crystal  space group  system  experiment  theory  remark  result
zinc-blende CdTe  -  ε_[001] = -1.5%, uniaxial  unstrained CdTe (F-43m): hole mass 0.63 m_e  r²SCAN  -  hole effective mass (harmonic mean over directions) 0.204 mₑ; strain energy Es 0.579 meV/atom; uniaxial stress (+ tensile, − compressive) -0.342 GPa
Ga2AlAs3 (gallium aluminum arsenide)  No. 44  -  -  GGA-PBEsol  without LO-TO splitting  highest phonon wavenumber at q = 0 (without LO–TO splitting) 356 cm⁻¹
Cd4SeS3  No. 215  -  -  PET-OMAD-S (machine-learned potential)  -  GH 15.52 GPa; modulus of elasticity (Hill average) 42.73 GPa; highest Γ-point phonon frequency of the simulation cell 271.4 cm⁻¹; ΔH_mix relative to CdS (F-43m) and CdSe (F-43m) 4.042 meV/atom; Voigt-Reuss-Hill Poisson ratio ν_VRH 0.377; longitudinal wave speed cL in a polycrystal 3.934 km/s
rutile GeO2  -  -  C44 161.5 GPa (rutile structure, 298 K), Poisson's ratio 0.26 (tetragonal, isotropic average), longitudinal speed of sound 8.56 km/s (rutile, 298 K), transverse speed of sound 4.9 km/s (rutile, 298 K), Debye temperature 870 K (tetragonal)  GGA-PBEsol  -  C44 141.7 GPa; Voigt-Reuss-Hill Poisson ratio ν_VRH 0.258; longitudinal wave speed cL in a polycrystal 8.132 km/s; transverse wave speed cT in a polycrystalline solid 4.644 km/s; Debye temperature ΘD from the average sound velocity 727.3 K
HgZnSe2 (mercury zinc selenide)  No. 160  -  -  Stillinger-Weber (force field)  -  GH 22.44 GPa; modulus of elasticity (Hill average) 59.75 GPa; C11 100.6 GPa; C12 46.98 GPa; C13 38.57 GPa; C33 84.48 GPa
ZrIn3N4  Pm-3m  -  -  GGA-PBE  -  DOS within ~0.4 eV of EF 0.259 states/eV per atom; ΔH_mix relative to ZrN (Fm-3m) and InN (Fm-3m) 134.5 meV/atom
Al4P3As  R3m  -  -  LDA  -  E_form -0.6 eV per atom
Heusler InCu2Zr  -  -  -  PET-OMAD-S (machine-learned potential)  -  GH 46.66 GPa; modulus of elasticity (Hill average) 123.9 GPa; C11 157.1 GPa; C12 101.0 GPa; C44 65.62 GPa; Voigt-Reuss-Hill Poisson ratio ν_VRH 0.328
KLi3I4  Pm-3m  -  -  GGA-PBEsol  -  calculated density 3.763 g/cc; nearest-neighbor distance averaged over all atoms 3.152 Å; lattice constant a 6.303 Å; mean separation ⟨d⟩ between potassium and its 6 closest neighbors 3.152 Å; mean separation ⟨d⟩ between lithium and its 6 closest neighbors 3.152 Å
RbN2 (rubidium nitride)  No. 139  -  -  GGA-PBEsol  -  ρλ figure of merit for c-axis transport 10.78 10⁻¹⁶ Ω m²
HfCl2  Fm-3m  -  -  GGA-PBEsol  without LO-TO splitting  highest phonon wavenumber at q = 0 (without LO–TO splitting) 264 cm⁻¹
CsRb3F4  Pm-3m  -  -  GGA-PBEsol  -  GH 13.33 GPa; modulus of elasticity (Hill average) 34.55 GPa; highest Γ-point phonon frequency of the simulation cell 189.6 cm⁻¹; ΔH_mix relative to CsF (Fm-3m) and RbF (Fm-3m) 11.66 meV/atom; Voigt-Reuss-Hill Poisson ratio ν_VRH 0.296; longitudinal wave speed cL in a polycrystal 3.334 km/s